Q: What does PBE0@PBE give for a (100)-oriented surface of AlNO₄ in I-4, No. 82 (slab thickness = 4.6 Å)?
A: The theoretical lowest direct bandgap is 5.937 eV.

Task: estimate the HSE06@PBE result for a (10-10)-oriented surface of Na₂LiF₃ in P-3m1, No. 164 (slab thickness = 11.0 Å).
Answer: theoretical VBM–CBM gap 7.19 eV

Task: estimate the DFT (PBEsol) result for a silver atom occupying a nickel lattice site in PdNi in C2/m, No. 12 (x_Ag = 5.56%).
Answer: cell length a 8.791 Å, unit-cell edge length b 2.673 Å, lattice parameter c 4.467 Å, average nearest-neighbor distance at the 12-coordinate dopant site 2.675 Å and lattice volume change on a per-atom basis 1.395 %

Task: estimate the DFT (PBE) result for the (010) surface of Sn3Ge3SeS2Te3 in Cm (18.6 Å film) (remark: doubtful: it includes the strain energy of another functional's geometry).
Answer: surface energy γ 0.21 J/m^2

As measured, La2O3 (P-3m1) has an electron affinity of 1.9 eV.
Q: What does PBEsol+D3(BJ)+SOC give for a (0001)-oriented surface of hexagonal lanthanum oxide (slab thickness = 6.0 Å)?
A: The E_vac − E_CBM is 1.76 eV.

Q: What does DFT (PBE) give for the (10-10) surface of AuZn in P63/mmc (10.5 Å film)?
A: The vacuum work function is 4.15 eV.

Q: What does DFT (PBEsol) give for neutral antisite scandium on the aluminum sublattice in ScAl₂N₃ in Immm, No. 71 (30-atom simulation cell)?
A: The theoretical largest spacing between adjacent energy levels near the Fermi level is 1.083 eV and the theoretical energy of the lowest unoccupied state relative to the highest occupied state is 1.083 eV.

Task: estimate the r2SCAN+D3(BJ) result for a freestanding sheet of ordered In₀.₅Ga₀.₅S₀.₅Se₀.₅ in P6₃mc, No. 186 (4 layers thick) (remark: doubtful).
Answer: E_vac − E_CBM 4.51 eV